Compound	Symmetry	System	Functional	Remark	Quadrupole coupling constant e²qQ/h of ⁴³Ca [MHz]	Integrated spin magnetization in the atom's Voronoi volume [electrons]
alpha-alumina	#167	calcium-silicon pair (CaAl–SiAl), charge -1, spin 1/2, about C1 symmetry, nucleus: Ca with 6 O at 2.06 to 2.29 Å, part of the defect, 3.1 Å from the atom with the most spin	r2SCAN on HSE06 geometries	this charge is never the stable one	-4.30	0.000